{"formula": "SiH2I2 on the silicon-terminated IrSi(011) surface, Miller index referred to axes b < a < c", "xc": "detailed balance with unit sticking on optB88-vdW//rev-vdW-DF2", "remark": "the same calculation in rev-vdW-DF2 missed its lab check on binding energies; some starts fell apart, so it may be short-lived", "desorption rate constant at 200 °C, log10(k/s⁻¹)": 8.7, "desorption rate constant at 300 °C, log10(k/s⁻¹)": 10.0, "desorption rate constant at 400 °C, log10(k/s⁻¹)": 10.9}
{"formula": "AlH2[CH3C(NCH3)2] adsorbed on Al/Rh-terminated RhAl(110)", "case": "Me-amd: N,N'-dimethylacetamidinate", "xc": "detailed balance with unit sticking on optB88-vdW//rev-vdW-DF2", "remark": "the same calculation in rev-vdW-DF2 missed its lab check on binding energies", "desorption rate constant at 200 °C, log10(k/s⁻¹)": -16.5, "desorption rate constant at 300 °C, log10(k/s⁻¹)": -10.6, "desorption rate constant at 400 °C, log10(k/s⁻¹)": -6.5}
{"formula": "CH3CH2NHCH3/Ir(111) adsorption system", "xc": "detailed balance with unit sticking on r2SCAN+rVV10//rev-vdW-DF2", "remark": "the same calculation in rev-vdW-DF2 missed its lab check on binding energies", "desorption rate constant at 200 °C, log10(k/s⁻¹)": -0.9, "desorption rate constant at 300 °C, log10(k/s⁻¹)": 2.3, "desorption rate constant at 400 °C, log10(k/s⁻¹)": 4.5}
{"formula": "C2H6/Ru(0001) adsorption system", "xc": "detailed balance with unit sticking on rev-vdW-DF2", "remark": "this method missed its lab check on binding energies", "desorption rate constant at 200 °C, log10(k/s⁻¹)": 11.6, "desorption rate constant at 300 °C, log10(k/s⁻¹)": 12.0, "desorption rate constant at 400 °C, log10(k/s⁻¹)": 12.2}